DFT results

SnZr₂Hf₂S₁₀ (space group No. 164); PBE+D3(BJ); formation energy from the elements: -1.5 eV atom⁻¹
Mn3FeP4 (space group Pm); MS2 (remark: doubtful: it includes the strain energy of another functional's geometry); formation energy from the elements: -0.6 eV atom⁻¹
Ag9Pd5 (space group P3m1); PET-OMAD-S (machine-learned potential); formation energy from the elements: 0.0 eV atom⁻¹
In4Al2As5Sb (space group P1); r²SCAN; formation energy from the elements: -0.4 eV atom⁻¹
NiFeB (space group No. 69); MACE-MPA-0 (machine-learned potential); formation energy from the elements: -0.3 eV atom⁻¹
ordered Ta₀.₅Nb₀.₅S₁.₅Se₀.₅ (space group No. 156); vdW-DF (remark: doubtful: it includes the strain energy of another functional's geometry); formation energy from the elements: -1.2 eV atom⁻¹
Re₂Gd₅B₂C₅ (space group No. 65); PBE+U; formation energy from the elements: -0.2 eV atom⁻¹
Sn₂CuPd (space group No. 58); GGA-PBE; formation energy from the elements: -0.3 eV atom⁻¹
ordered In₀.₂₅Ga₀.₇₅Se (space group No. 156); PBE+D3(BJ); formation energy from the elements: -0.5 eV atom⁻¹
alpha-SnS (space group Pnma); rev-vdW-DF2; formation energy from the elements: -0.6 eV atom⁻¹; vs lab value: formation enthalpy = -100 kJ/mol (298 K)
Ga₂InSb₃ (space group No. 8), Cm ordering, 50% unlike pairs; SevenNet-0 (machine-learned potential); formation energy from the elements: -0.1 eV atom⁻¹
tetragonal perovskite AgCsF₃; GGA-PBEsol (remark: doubtful: it includes the strain energy of another functional's geometry); formation energy from the elements: -1.9 eV atom⁻¹
Cr₂PBr₂I (space group No. 25), ferromagnetically ordered; rev-vdW-DF2; formation energy from the elements: -0.4 eV atom⁻¹
GaAuO₃ (space group No. 15); GGA-PBE; formation energy from the elements: -0.8 eV atom⁻¹
TaSiC2 (space group R3m); AM05; formation energy from the elements: 0.1 eV atom⁻¹
Ga4C (space group Pm-3m); GGA-PBE; formation energy from the elements: 0.7 eV atom⁻¹
ScY₂LaO₆ (space group No. 146); MACE-MPA-0 (machine-learned potential); formation energy from the elements: -3.6 eV atom⁻¹
Li2Au (space group I4/mcm); LDA; formation energy from the elements: -0.4 eV atom⁻¹
SnTiPb₂O₆ (space group No. 25); GGA-PBE; formation energy from the elements: -1.8 eV atom⁻¹
BN (space group No. 187); MACE-MPA-0 (machine-learned potential) (remark: doubtful: it includes the strain energy of another functional's geometry); formation energy from the elements: -1.3 eV atom⁻¹; vs lab value: BN (hexagonal, P63/mmc): formation enthalpy = -254.4 kJ/mol (298 K)
ScMg₃ (space group No. 194); LAK (remark: doubtful: it includes the strain energy of another functional's geometry); formation energy from the elements: 0.3 eV atom⁻¹
FeTe2 (space group P-3m1); r²SCAN (remark: doubtful: it includes the strain energy of another functional's geometry); formation energy from the elements: 0.0 eV atom⁻¹; vs lab value: FeTe2 (Pnnm): formation enthalpy = -17.2 kcal/mol (298 K)
Sn2Bi2Te5 (space group Cm); r²SCAN (remark: doubtful: it includes the strain energy of another functional's geometry); formation energy from the elements: -0.2 eV atom⁻¹
ordered ReSe₀.₂₅Te₁.₇₅ (space group No. 156); rev-vdW-DF2 (remark: doubtful); formation energy from the elements: 0.2 eV atom⁻¹